DFT results

We ran HSE06 on r²SCAN geometries on a Ga atom (bonded to 4 O; to 5 O without the defect; 3.28 Å from the defect) at an O vacancy holding two H (charge +2; as one H on metal and a hydroxyl; the missing O was bonded to 3 Ga; nearest metals Ga at 1.8 Å, Ga at 1.8 Å, Ga at 2.3 Å, Ga at 2.9 Å and Ga at 3.3 Å) in amorphous Ga$_{2}$O$_{3}$ (a-Ga$_{2}$O$_{3}$) (remark: such values missed their lab check; a learned potential made the glass) and found that its ⁷¹Ga QCC (C_Q) is -22.1 MHz.
When a Ga atom (bonded to 5 O; 3.69 Å from the defect) at an O vacancy holding one H (charge +1; as H on metal; the missing O was bonded to 3 Ga; nearest metals Ga at 1.9 Å, Ga at 2.0 Å, Ga at 2.3 Å, Ga at 3.4 Å and Ga at 3.4 Å) in amorphous GaZnO_x (Ga/Zn = 5/1) is calculated with DFT (r2SCAN) (remark: such values missed their lab check; a learned potential made the glass), the ⁷¹Ga QCC (C_Q) is 16.0 MHz and the quadrupolar asymmetry parameter η$_{Q}$ is 0.34.
We ran HSE06 on r²SCAN geometries on a Ga atom (bonded to 4 O; 3.84 Å from the defect) at interstitial H (charge +1; as a hydroxyl; nearest metals Ga at 2.3 Å, Ga at 2.5 Å, Ga at 2.7 Å, In at 2.9 Å and In at 3.1 Å) in amorphous InGaO_x (In/Ga = 1/5) (remark: such values missed their lab check; a learned potential made the glass) and found that its ⁷¹Ga QCC (C_Q) is 18.4 MHz.
We ran LAK on r²SCAN geometries on a Ga atom (with a share of the trapped electrons; neighbours O at 1.86, 1.88 and 1.90 Å; nearest metal Ga at 2.43 Å; 4.04 Å from the defect) at interstitial H (charge -1; as a hydroxyl; nearest metals Ga at 2.5 Å, Ga at 2.5 Å, Ga at 2.6 Å, Ga at 3.0 Å and Ga at 3.1 Å) in amorphous GaZnO_x (Ga/Zn = 2/1) (remark: such values missed their lab check; a learned potential made the glass; metals trap two of the electrons; includes a lasting rearrangement of the glass) and found that its ⁷¹Ga QCC (C_Q) is 16.2 MHz and its quadrupolar asymmetry parameter η$_{Q}$ is 0.44.